First-principles data

Formula, expt., Functional, Theoretical direct gap E_g^dir [eV]
chalcopyrite CuGaTe₂, "band gap = 1.24 eV (chalcopyrite, direct)", "r2SCAN+rVV10, corrected for spin-orbit coupling", 0.60